{"formula": "Si0.5Ge0.5(100)-(2×1):Cl (1 Cl per dimer atom)", "case": "reaction Cl* + SiHCl3 → H* + SiCl4, A = 1.22 nm², P = 10 Pa", "xc": "transition-state theory on HSE06-D3(BJ)//r2SCAN+rVV10", "remark": "not checked against measurements; one random arrangement of the alloy", "log10 of the rate constant of desorption of the gaseous product in s⁻¹ (250 °C)": 12.4}